We ran HSE06 hybrid DFT on Ir_W in free-standing monolayer 2H-WS2 (remark: such sites, shapes and spins missed their lab check) and found that its spin magnetic moment per supercell, charge state 0 is 1 μ_B, its shortest Ir–S bond length, charge state 0 is 2.28 angstrom, its Bader charge on Ir (q = 0) is 0.27 e, its spin magnetic moment per supercell, charge state -1 is 0.0 μ_B, its shortest Ir–S bond length, charge state -1 is 2.29 angstrom and its Bader charge on Ir (q = -1) is 0.27 e.

We ran HSE06 hybrid DFT on an O vacancy near the interface of amorphous Hf0.5Zr0.5O2 on amorphous SiO2 (5.6 Å into the amorphous Hf0.5Zr0.5O2 from interface 1, at a site bonded to 3 Zr) (remark: one site in one model) and found that its net magnetic moment (spin only) in charge state -1 is 1 μ_B, its nearest Zr–Zr spacing across the vacancy for q = -1 is 2.97 angstrom and its Hirshfeld spin population of the most spin-polarized atom, Zr, charge state -1 is 0.43 μ_B.

When a near-interface Si dangling bond (three Si–C back bonds) in model 3 of polar-face 4H-SiC/SiO2 after H addition (0.7 Å into the 4H-SiC from interface 1, the Si face, (0001), of 4H-SiC against SiO2) is calculated with HSE06 hybrid DFT (remark: one site in one model), the net magnetic moment (spin only) in charge state 0 is 0.00 μ_B.

When missing O atom near the interface of a SiO2 film on Si(110) (0.6 Å into the amorphous SiO2 from interface 2, at a site bonded to 2 Si) is calculated with HSE06 hybrid DFT (remark: one site in one model), the net magnetic moment (spin only) in charge state +2 is 0.00 μ_B and the nearest Si–Si spacing across the vacancy for q = +2 is 4.77 angstrom.

We ran HSE06 hybrid DFT on substitutional Sn–Se vacancy complex, with Sn at the W site, in freestanding monolayer 2H-WSe2 (remark: such sites, shapes and spins missed their lab check) and found that its spin magnetic moment per supercell, charge state +1 is 1 μ_B, its shortest Sn–Se bond length, charge state +1 is 2.61 angstrom, its Bader charge on Sn (q = +1) is 0.83 e, its shortest Sn–Se bond length, charge state 0 is 2.66 angstrom, its Bader charge on Sn (q = 0) is 0.86 e and its spin magnetic moment per supercell, charge state -1 is 1 μ_B.

When O vacancy with 2 added H atoms near the amorphous SiO2/amorphous InGaZnO4 interface (1.6 Å into the amorphous SiO2 from interface 1) is calculated with HSE06 hybrid DFT (remark: one site in one model; its depth differs with its charge), the net magnetic moment (spin only) in charge state +2 is 0.00 μ_B.

We ran HSE06 hybrid DFT on free-standing 1T-ZrS2 monolayer with P at the S site (remark: such sites, shapes and spins missed their lab check) and found that its spin magnetic moment per supercell, charge state +2 is 1 μ_B, its shortest P–S bond length, charge state +2 is 2.12 angstrom, its Bader charge on P (q = +2) is -0.02 e, its spin magnetic moment per supercell, charge state +1 is 0.0 μ_B, its shortest P–S bond length, charge state +1 is 2.12 angstrom and its Bader charge on P (q = +1) is -0.55 e.

We ran HSE06 hybrid DFT on an As dangling bond (backed by one As, one Ga and one In) with added H near the interface of Al2O3 on As-terminated In0.5Ga0.5As(001) (0.9 Å into the In0.5Ga0.5As from interface 1, the upper As-terminated (001) face of In0.5Ga0.5As against Al2O3) (remark: one site in one model; the defect moves or rebonds away from this site) and found that its net magnetic moment (spin only) in charge state -2 is 0.00 μ_B.

When Cl-for-Se substitution in a suspended 2H Janus MoSSe monolayer is calculated with HSE06 hybrid DFT (remark: such sites, shapes and spins missed their lab check), the spin magnetic moment per supercell, charge state +1 is 0.0 μ_B, the shortest Cl–Mo bond length, charge state +1 is 2.44 angstrom, the Bader charge on Cl (q = +1) is -0.54 e, the spin magnetic moment per supercell, charge state 0 is 1 μ_B, the shortest Cl–Mo bond length, charge state 0 is 2.47 angstrom and the Bader charge on Cl (q = 0) is -0.58 e.

We ran HSE06 hybrid DFT on an O vacancy near the interface of amorphous Al2O3 on amorphous InGa3Zn2O8 (1.2 Å into the amorphous Al2O3 from interface 1, at a site bonded to 2 Al + 1 Ga) (remark: one site in one model) and found that its net magnetic moment (spin only) in charge state +1 is 1 μ_B, its minimum Al-Ga distance across the vacancy (q = +1) is 2.87 angstrom and its Hirshfeld spin population of the most spin-polarized atom, Ga, charge state +1 is 0.49 μ_B.

We ran HSE06 hybrid DFT on freestanding 1T-HfS2 monolayer with one Ti adatom (remark: such sites, shapes and spins missed their lab check) and found that its spin magnetic moment per supercell, charge state -1 is 1 μ_B, its shortest Ti–S bond length, charge state -1 is 2.34 angstrom, its elevation of the titanium atom above the sheet's outer plane of atoms with charge -1 is 0.87 angstrom, its Bader charge on Ti (q = -1) is 1.21 e, its spin magnetic moment per supercell, charge state -2 is 0.0 μ_B and its shortest Ti–S bond length, charge state -2 is 2.30 angstrom.

We ran HSE06 hybrid DFT on H_i near the interfaces of the HfO2/SiO2/Si(001) stack (1.0 Å into the Si from interface 1, the upper (001) face of Si against SiO2, bonded to 2 Si at charge +1, bonded to 1 Si at charge -1) (remark: one site in one model; its depth differs with its charge) and found that its net magnetic moment (spin only) in charge state -1 is 0.00 μ_B, its nearest-neighbour distance of the H atom (H–Si), q = -1 is 1.497 angstrom and its q_IAO(H), charge state -1 is -0.19 e.

We ran r2SCAN meta-GGA on the Cu interstitial defect in hydrogenated amorphous silicon nitride with excess Si (SiN:H, 13 at.% H) (charge 0, mean over cells' lowest sites) (remark: the glass is a bond-switching model; the guest binds to a flaw of the glass in some cells) and found that its net magnetic moment (spin) is 1 μ_B.

We ran HSE06 hybrid DFT on an O vacancy with added N near the interface of amorphous Al2O3 on amorphous InGaZn4O7 (0.4 Å into the amorphous Al2O3 from interface 2) (remark: one site in one model) and found that its net magnetic moment (spin only) in charge state +1 is 0.00 μ_B, its nearest-neighbour distance of the N atom (N–O), q = +1 is 1.516 angstrom and its q_IAO(N), charge state +1 is -0.64 e.

When an O dangling bond (backed by one Si) with added H near the interface of SiO2 on Si0.75Ge0.25(001) strained to Si (5.4 Å into the amorphous SiO2 from interface 1) is calculated with HSE06 hybrid DFT (remark: one site in one model), the net magnetic moment (spin only) in charge state 0 is 0.00 μ_B.

We ran HSE06 hybrid DFT on Si_Ga with added H near the a-HfO2/a-InGaZnO4 interface (2.8 Å into the amorphous InGaZnO4 from interface 1) (remark: one site in one model) and found that its net magnetic moment (spin only) in charge state +2 is 0.00 μ_B.